Computed values

Calculations on CoAu5Ga2Bi2 in P3m1 with DFT (PBEsol) yield a lattice constant a of 4.341 Å, a lattice constant c of 12.57 Å, a density of 12.96 g/cm³ and a mean distance to the nearest neighbour of 2.649 Å. With DFT (r2SCAN), we obtain for cubic Ir4ErMg in F-43m a net moment of 0.49 μB/atom. With DFT (r2SCAN), we obtain for monoclinic In8Ge3 in C2/m a volume of 24.1 Å³/atom. Calculations on BaSrFeSbO6 in F-43m with DFT (PBEsol) yield a volume of 12.9 Å³/atom. Calculations on W4MoGe3 in I4/mcm with DFT (r2SCAN) yield an elastic constant C33 of 382.2 GPa, an elastic constant C44 of 90.10 GPa, a Poisson's ratio (Hill average) of 0.320, a longitudinal speed of sound in a polycrystal of 5.197 km/s, a transverse speed of sound in a polycrystal of 2.672 km/s and an elastic Debye temperature of 360.8 K. With rVV10, we obtain for monoclinic Sn2SSe3 in Cm (Cm chemical order, 50% hetero-pairs) a volume of 32.0 Å³/atom. With DFT (PBEsol), we obtain for hexagonal SrHOF in P63mc (strained +3% in shear between [1-100] and [11-20]) (remark: doubtful) a hole mass (harmonic mean over directions) of 6.188 m_e. Calculations on orthorhombic AuRhTa12Sb2 in Pmm2 with DFT (r2SCAN) yield a volume of 17.8 Å³/atom. Calculations on La3Co7Pd2 in R-3m (on the lattice of La3Ir7Pd2) with DFT (r2SCAN) yield a density of states within about 0.4 eV of the Fermi level of 0.977 states/eV per atom, a spin polarisation near the Fermi level of -52.80 % and a largest spin moment on one atom of 1.804 μB. With SevenNet-l3i5 (machine-learned potential), we obtain for tetragonal InIr4Ca2Si3 in P-4m2 an energy of formation of -0.73 eV/atom. Calculations on rhombohedral BiAgS2 in R-3m with DFT (PBEsol) yield a calculated band gap of 0.34 eV. Measurements on BiAgS2 (phase not stated) find a band gap of 0.9 eV (reflectivity). With DFT (PBEsol), we obtain for rhombohedral Au4SrSb2 in R-3m a density of states within about 0.2 eV of the Fermi level of 0.233 states/eV per atom.